Simulation summary

HISS predicts that Cr at the Zn position in zincite (ZnO) (net spin 2 μB at charge +2 and 3 μB at charge +1) (remark: such values missed their lab check) has a Franck–Condon relaxation energy in charge state +2 after a vertical transition from charge state +1 of 1.38 eV, an electron–phonon coupling strength (Huang–Rhys factor) in charge state +2, from the geometry of charge state +1 of 27, an energy of the effective phonon mode at charge +2, 1D configuration coordinate for the +2/+1 transition of 48 meV, a Franck–Condon relaxation energy in charge state +1 after a vertical transition from charge state +2 of 1.49 eV, an electron–phonon coupling strength (Huang–Rhys factor) in charge state +1, from the geometry of charge state +2 of 31 and an energy of the effective phonon mode at charge +1, 1D configuration coordinate for the +2/+1 transition of 46 meV.
HSE gives S at a substitutional site adjacent to an interstitial H atom in diamond (C) (net spin 0 μB at charge +1 and 1 μB at charge 0) (remark: such values missed their lab check) a Franck–Condon relaxation energy in charge state +1 after a vertical transition from charge state 0 of 0.53 eV, an electron–phonon coupling strength (Huang–Rhys factor) in charge state +1, from the geometry of charge state 0 of 7.7, an energy of the effective phonon mode at charge +1, 1D configuration coordinate for the +1/0 transition of 69 meV, a Franck–Condon relaxation energy in charge state 0 after a vertical transition from charge state +1 of 0.39 eV, an electron–phonon coupling strength (Huang–Rhys factor) in charge state 0, from the geometry of charge state +1 of 6.3 and an energy of the effective phonon mode at charge 0, 1D configuration coordinate for the +1/0 transition of 63 meV.
DD-r2SCAN gives interstitial As in zinc-blende GaAs (space group F-43m) (net spin 0 μB at charge +1 and 1 μB at charge 0, in a metastable form at charge 0) (remark: from an extrapolated curve; such values missed their lab check) a Franck–Condon relaxation energy in charge state 0 after a vertical transition from charge state +1 of 0.59 eV.
r²SCAN gives a N self-interstitial in cubic BN (net spin 2 μB at charge +1 and 1 μB at charge 0) (remark: such values missed their lab check) a Franck–Condon relaxation energy in charge state +1 after a vertical transition from charge state 0 of 0.64 eV, an electron–phonon coupling strength (Huang–Rhys factor) in charge state +1, from the geometry of charge state 0 of 5.9, an energy of the effective phonon mode at charge +1, 1D configuration coordinate for the +1/0 transition of 97 meV, a Franck–Condon relaxation energy in charge state 0 after a vertical transition from charge state +1 of 0.65 eV, an electron–phonon coupling strength (Huang–Rhys factor) in charge state 0, from the geometry of charge state +1 of 5.7 and an energy of the effective phonon mode at charge 0, 1D configuration coordinate for the +1/0 transition of 103 meV.
HISS gives an interstitial Mo atom in α-Al₂O₃ (space group R-3c) (net spin 1 μB at charge +1 and 0 μB at charge 0) (remark: such values missed their lab check) a Franck–Condon relaxation energy in charge state +1 after a vertical transition from charge state 0 of 1.16 eV, an electron–phonon coupling strength (Huang–Rhys factor) in charge state +1, from the geometry of charge state 0 of 13, an energy of the effective phonon mode at charge +1, 1D configuration coordinate for the +1/0 transition of 81 meV, a Franck–Condon relaxation energy in charge state 0 after a vertical transition from charge state +1 of 1.15 eV, an electron–phonon coupling strength (Huang–Rhys factor) in charge state 0, from the geometry of charge state +1 of 13 and an energy of the effective phonon mode at charge 0, 1D configuration coordinate for the +1/0 transition of 80 meV.
r²SCAN gives Pd at the In position in cubic InP (space group F-43m) (net spin 2 μB at charge +1 and 3 μB at charge 0) (remark: the same atoms are lower as another defect; the spin is unsure; such values missed their lab check) a Franck–Condon relaxation energy in charge state +1 after a vertical transition from charge state 0 of 0.07 eV, an electron–phonon coupling strength (Huang–Rhys factor) in charge state +1, from the geometry of charge state 0 of 4.0, an energy of the effective phonon mode at charge +1, 1D configuration coordinate for the +1/0 transition of 12 meV, a Franck–Condon relaxation energy in charge state 0 after a vertical transition from charge state +1 of 0.08 eV, an electron–phonon coupling strength (Huang–Rhys factor) in charge state 0, from the geometry of charge state +1 of 4.5 and an energy of the effective phonon mode at charge 0, 1D configuration coordinate for the +1/0 transition of 14 meV.
HSE gives Ir at the Al position in wurtzite AlN (space group P6₃mc) (net spin 1 μB at charge -3 and 0 μB at charge -4) (remark: an unsure charge correction; such values missed their lab check) a Franck–Condon relaxation energy in charge state -3 after a vertical transition from charge state -4 of 0.81 eV, an electron–phonon coupling strength (Huang–Rhys factor) in charge state -3, from the geometry of charge state -4 of 42, an energy of the effective phonon mode at charge -3, 1D configuration coordinate for the -3/-4 transition of 15 meV, a Franck–Condon relaxation energy in charge state -4 after a vertical transition from charge state -3 of 0.91 eV, an electron–phonon coupling strength (Huang–Rhys factor) in charge state -4, from the geometry of charge state -3 of 37 and an energy of the effective phonon mode at charge -4, 1D configuration coordinate for the -3/-4 transition of 20 meV.
DD-r2SCAN predicts that an oxygen divacancy in ordered Hf₀.₅Zr₀.₅O₂ (space group Pc) (on the O site with 2 Hf + 1 Zr neighbours at a mean 2.11 Å and the O site with 2 Hf + 2 Zr neighbours at a mean 2.19 Å, net spin 0 μB at charge -2 and 1 μB at charge -3) (remark: one charge is never the lowest (negative U); such values missed their lab check) has a Franck–Condon relaxation energy in charge state -2 after a vertical transition from charge state -3 of 0.90 eV, an electron–phonon coupling strength (Huang–Rhys factor) in charge state -2, from the geometry of charge state -3 of 25, an energy of the effective phonon mode at charge -2, 1D configuration coordinate for the -2/-3 transition of 29 meV, a Franck–Condon relaxation energy in charge state -3 after a vertical transition from charge state -2 of 0.68 eV, an electron–phonon coupling strength (Huang–Rhys factor) in charge state -3, from the geometry of charge state -2 of 17 and an energy of the effective phonon mode at charge -3, 1D configuration coordinate for the -2/-3 transition of 29 meV.
HSE gives an interstitial N atom in m-ZrO₂ (net spin 0 μB at charge -1 and 1 μB at charge -2) (remark: a lower electronic state was found; one charge is never the lowest (negative U); from an extrapolated curve; such values missed their lab check) a Franck–Condon relaxation energy in charge state -2 after a vertical transition from charge state -1 of 2.90 eV.
DD-r2SCAN gives C at the Si position adjacent to C at the Si position in beta-Si₃N₄ (space group P6₃/m) (net spin 1 μB at charge -1 and 0 μB at charge -2, in a metastable form at charge -1) (remark: one charge is never the lowest (negative U); such values missed their lab check) a Franck–Condon relaxation energy in charge state -1 after a vertical transition from charge state -2 of 0.89 eV, an electron–phonon coupling strength (Huang–Rhys factor) in charge state -1, from the geometry of charge state -2 of 11, an energy of the effective phonon mode at charge -1, 1D configuration coordinate for the -1/-2 transition of 75 meV, a Franck–Condon relaxation energy in charge state -2 after a vertical transition from charge state -1 of 0.96 eV, an electron–phonon coupling strength (Huang–Rhys factor) in charge state -2, from the geometry of charge state -1 of 11 and an energy of the effective phonon mode at charge -2, 1D configuration coordinate for the -1/-2 transition of 82 meV.
HSE predicts that B at a substitutional site adjacent to an interstitial C atom in c-Si (net spin 0 μB at charge +1 and 1 μB at charge 0) (remark: such values missed their lab check) has a Franck–Condon relaxation energy in charge state +1 after a vertical transition from charge state 0 of 0.16 eV.
DD-r2SCAN predicts that a missing P atom in 3C-GaP (net spin 0 μB at charge -1 and 1 μB at charge -2) (remark: one charge is never the lowest (negative U); such values missed their lab check) has a Franck–Condon relaxation energy in charge state -1 after a vertical transition from charge state -2 of 0.34 eV, an electron–phonon coupling strength (Huang–Rhys factor) in charge state -1, from the geometry of charge state -2 of 22, an energy of the effective phonon mode at charge -1, 1D configuration coordinate for the -1/-2 transition of 15 meV, a Franck–Condon relaxation energy in charge state -2 after a vertical transition from charge state -1 of 0.24 eV, an electron–phonon coupling strength (Huang–Rhys factor) in charge state -2, from the geometry of charge state -1 of 17 and an energy of the effective phonon mode at charge -2, 1D configuration coordinate for the -1/-2 transition of 13 meV.
HISS gives As at the Ga position in monoclinic Ga₂O₃ (on the Ga site with 6 O neighbours at a mean 2.00 Å, net spin 1 μB at charge +1 and 0 μB at charge 0, in a metastable form at charge +1) (remark: one charge is never the lowest (negative U); such values missed their lab check) a Franck–Condon relaxation energy in charge state +1 after a vertical transition from charge state 0 of 1.46 eV, an electron–phonon coupling strength (Huang–Rhys factor) in charge state +1, from the geometry of charge state 0 of 35, an energy of the effective phonon mode at charge +1, 1D configuration coordinate for the +1/0 transition of 37 meV, a Franck–Condon relaxation energy in charge state 0 after a vertical transition from charge state +1 of 1.51 eV, an electron–phonon coupling strength (Huang–Rhys factor) in charge state 0, from the geometry of charge state +1 of 42 and an energy of the effective phonon mode at charge 0, 1D configuration coordinate for the +1/0 transition of 32 meV.
HSE predicts that Ca at the In position in bixbyite In₂O₃ (space group Ia-3) (on the In site with 6 O neighbours at a mean 2.18 Å, net spin 1 μB at charge 0 and 0 μB at charge -1) (remark: the same atoms are lower as another defect; from an extrapolated curve; such values missed their lab check) has a Franck–Condon relaxation energy in charge state 0 after a vertical transition from charge state -1 of 0.87 eV and an electron–phonon coupling strength (Huang–Rhys factor) in charge state 0, from the geometry of charge state -1 of 31.
HSE predicts that Mg at the Si position adjacent to an interstitial Li atom in alpha-quartz SiO₂ (space group P3₂21) (net spin 1 μB at charge +2 and 2 μB at charge +1, in a metastable form at charge +1) (remark: it has rearranged away from the named sites; the same atoms are lower as another defect; a lower electronic state was found; from an extrapolated curve; such values missed their lab check) has a Franck–Condon relaxation energy in charge state +2 after a vertical transition from charge state +1 of 1.75 eV.
r²SCAN predicts that Y at the Ca position in CaF₂ (space group Fm-3m) (net spin 1 μB at charge 0 and 0 μB at charge -1, in a metastable form at charge -1) (remark: one charge is never the lowest (negative U); one charge would lose its carrier to a band; such values missed their lab check) has a Franck–Condon relaxation energy in charge state 0 after a vertical transition from charge state -1 of 1.33 eV, an electron–phonon coupling strength (Huang–Rhys factor) in charge state 0, from the geometry of charge state -1 of 32, an energy of the effective phonon mode at charge 0, 1D configuration coordinate for the 0/-1 transition of 34 meV, an energy of the effective phonon mode at charge -1, 1D configuration coordinate for the 0/-1 transition of 32 meV and an emission bandwidth at 0 K for hole capture by a center of charge -1 of 0.61 eV.
r²SCAN gives C on the Si site adjacent to an interstitial F atom in 4H-SiC (on the hexagonal site of Si, net spin 1 μB at charge 0 and 0 μB at charge -1, in a metastable form at charge -1) (remark: one charge is never the lowest (negative U); the pair isn't bound at some charges; such values missed their lab check) a Franck–Condon relaxation energy in charge state 0 after a vertical transition from charge state -1 of 0.93 eV, an electron–phonon coupling strength (Huang–Rhys factor) in charge state 0, from the geometry of charge state -1 of 23, an energy of the effective phonon mode at charge 0, 1D configuration coordinate for the 0/-1 transition of 38 meV, a Franck–Condon relaxation energy in charge state -1 after a vertical transition from charge state 0 of 0.46 eV, an electron–phonon coupling strength (Huang–Rhys factor) in charge state -1, from the geometry of charge state 0 of 12 and an energy of the effective phonon mode at charge -1, 1D configuration coordinate for the 0/-1 transition of 32 meV.
HISS predicts that Al at the Ge position in α-quartz GeO₂ (net spin 1 μB at charge 0 and 0 μB at charge -1) (remark: such values missed their lab check) has a Franck–Condon relaxation energy in charge state 0 after a vertical transition from charge state -1 of 1.26 eV, an electron–phonon coupling strength (Huang–Rhys factor) in charge state 0, from the geometry of charge state -1 of 33, an energy of the effective phonon mode at charge 0, 1D configuration coordinate for the 0/-1 transition of 33 meV, a Franck–Condon relaxation energy in charge state -1 after a vertical transition from charge state 0 of 1.64 eV, an electron–phonon coupling strength (Huang–Rhys factor) in charge state -1, from the geometry of charge state 0 of 35 and an energy of the effective phonon mode at charge -1, 1D configuration coordinate for the 0/-1 transition of 42 meV.
HSE predicts that Pt at the Ti position in rutile TiO₂ (space group P4₂/mnm) (net spin 0 μB at charge 0 and 1 μB at charge -1) (remark: depends on the cell's size; such values missed their lab check) has a Franck–Condon relaxation energy in charge state 0 after a vertical transition from charge state -1 of 0.82 eV, an electron–phonon coupling strength (Huang–Rhys factor) in charge state 0, from the geometry of charge state -1 of 21, an energy of the effective phonon mode at charge 0, 1D configuration coordinate for the 0/-1 transition of 31 meV and an energy of the effective phonon mode at charge -1, 1D configuration coordinate for the 0/-1 transition of 25 meV.
DD-r2SCAN predicts that an O self-interstitial in hexagonal La₂O₃ (net spin 0 μB at charge +2 and 1 μB at charge +1, in a metastable form at charge +1) (remark: one charge is never the lowest (negative U); from an extrapolated curve; such values missed their lab check) has a Franck–Condon relaxation energy in charge state +2 after a vertical transition from charge state +1 of 2.63 eV and a Franck–Condon relaxation energy in charge state +1 after a vertical transition from charge state +2 of 4.34 eV.
r²SCAN predicts that O on As's site in zinc-blende AlAs (space group F-43m) (net spin 1 μB at charge 0 and 0 μB at charge -1) (remark: such values missed their lab check) has a Franck–Condon relaxation energy in charge state 0 after a vertical transition from charge state -1 of 0.86 eV and a Franck–Condon relaxation energy in charge state -1 after a vertical transition from charge state 0 of 0.64 eV.
DD-r2SCAN predicts that Ba on Hf's site next to a vacancy of O in monoclinic HfO2 (space group P21/c) (on the O site with 3 Hf neighbours at a mean 2.08 Å, net spin 1 μB at charge -1 and 0 μB at charge -2) (remark: such values missed their lab check) has a Franck–Condon relaxation energy in charge state -1 after a vertical transition from charge state -2 of 0.99 eV, an electron–phonon coupling strength (Huang–Rhys factor) in charge state -1, from the geometry of charge state -2 of 30, an energy of the effective phonon mode at charge -1, 1D configuration coordinate for the -1/-2 transition of 26 meV, a Franck–Condon relaxation energy in charge state -2 after a vertical transition from charge state -1 of 0.90 eV, an electron–phonon coupling strength (Huang–Rhys factor) in charge state -2, from the geometry of charge state -1 of 29 and an energy of the effective phonon mode at charge -2, 1D configuration coordinate for the -1/-2 transition of 24 meV.
HISS predicts that an interstitial Ta atom in wurtzite GaN (net spin 1 μB at charge +2 and 0 μB at charge +1, in a metastable form at charge +1) (remark: the same atoms are lower as another defect; a lower electronic state was found; such values missed their lab check) has a Franck–Condon relaxation energy in charge state +2 after a vertical transition from charge state +1 of 0.68 eV and a Franck–Condon relaxation energy in charge state +1 after a vertical transition from charge state +2 of 0.81 eV.
DD-r2SCAN predicts that Sc at the Zn position in zincblende ZnTe (net spin 0 μB at charge +1 and 1 μB at charge 0) (remark: such values missed their lab check) has a Franck–Condon relaxation energy in charge state +1 after a vertical transition from charge state 0 of 0.18 eV, an electron–phonon coupling strength (Huang–Rhys factor) in charge state +1, from the geometry of charge state 0 of 10, an energy of the effective phonon mode at charge +1, 1D configuration coordinate for the +1/0 transition of 16 meV, a Franck–Condon relaxation energy in charge state 0 after a vertical transition from charge state +1 of 0.18 eV, an electron–phonon coupling strength (Huang–Rhys factor) in charge state 0, from the geometry of charge state +1 of 10 and an energy of the effective phonon mode at charge 0, 1D configuration coordinate for the +1/0 transition of 16 meV.